Computed values

formula  system  theory  remark  ν_imag of He, frozen host, lowest of three modes [cm^-1]  partial-Hessian vibrational frequency (only the He atom displaced, middle of three modes) [cm^-1]  vibration frequency of the stiffest of the three helium modes in a static host [cm^-1]
an extra He atom in amorphous Ta4N5  in one cell, at the highest saddle of the easiest endless path, with nearby atoms N 1.88, N 1.88, N 1.90, Ta 1.98, Ta 2.44, Ta 2.48 Å away  r²SCAN  a learned potential made the glass  513  936  1015